First-principles data

When LiCsTeBr5Cl (space group P1) is calculated with DFT-HSE06 (remark: doubtful: it includes the strain energy of another functional's geometry), the energy of mixing ΔE_mix (reference states: CsLiTeCl6 and CsLiTeBr6, both in space group P312) is 0.055 meV atom⁻¹.